Si at the Σ5 (001) twist grain boundary in fcc Rh, most favorable segregation site, 1 solute per 0.72 nm² by r²SCAN -> shortest Si–Rh interatomic distance involving the solute 2.34 Å, Bader charge of the Si solute 0.86 e, Voronoi volume of the Si solute 13.4 Å3